Computed values

## HgZnSSe (R3m), -3.6% uniaxial strain along [0001], other dimensions held
DFT-PBE results
total energy per atom referenced to zero strain: 10.99 meV atom⁻¹
uniaxial stress (+ tensile, − compressive): -3.743 GPa

## Sr2HfTiO6 (I4/m), +2.25% biaxial strain in the (001) plane
DFT-PBE results
total energy per atom referenced to zero strain: 10.94 meV atom⁻¹
average in-plane normal stress (+ tensile, − compressive): 6.099 GPa

## Bi2SbGaTe6 (Cm), +0.75% biaxial strain in the (100) plane
rev-vdW-DF2 results
total energy per atom referenced to zero strain: 0.586 meV atom⁻¹
average in-plane normal stress (+ tensile, − compressive): 0.403 GPa

## Gd2AuSn4 (P-4m2), -2.4% uniaxial strain along [100]
SevenNet-l3i5 (machine-learned potential) results
total energy per atom referenced to zero strain: 1.279 meV atom⁻¹
uniaxial stress (+ tensile, − compressive): -0.603 GPa